Calculated properties

Na2AgAuF4 (space group Pm) by PET-MAD-S 1.6 (machine-learned potential) → shear modulus (Hill average) 12.71 GPa, Young's modulus (Hill average) 35.81 GPa, highest zone-centre vibration of the computed cell 380.9 cm⁻¹, Poisson's ratio (Hill average) 0.408, longitudinal speed of sound in a polycrystal 3.578 km/s, transverse speed of sound in a polycrystal 1.408 km/s
Hf2Sn3S10 (space group P-3m1) by DFT-LDA → hole mass (harmonic mean over directions) 0.920 m_e
m-zirconia by DFT (PBEsol) → bulk modulus 180 GPa; vs experiment: bulk modulus = 210 GPa (ZrO2 type, 7-coordinated)
Cd₄Hg₂SSe₅ (space group P3m1, #156) by PET-OMat-S (machine-learned potential) → lowest optical phonon at the zone centre (negative if imaginary) 19.36 cm⁻¹, mean lattice thermal conductivity at 300 K 1.459 W/(m K), lattice thermal conductivity across the c axis at 300 K 1.611 W/(m K), lattice thermal conductivity along the c axis at 300 K 1.155 W/(m K), mean lattice thermal conductivity at 300 K with a single isotope of each element 1.471 W/(m K)